We ran r²SCAN+rVV10 on SrLaSn2As3 (R3m, #160) and found that its formation energy is -0.96 eV per atom.